Computed values

crystal, space group, functional, enthalpy of mixing ΔH_mix from the F-43m end members ZnTe and HgTe [meV/atom]
Zn3HgTe4, P-43m, Stillinger-Weber (force field), 5.955
ordered Zn0.5Hg0.5Te, P-4m2, Stillinger-Weber (force field), 8.040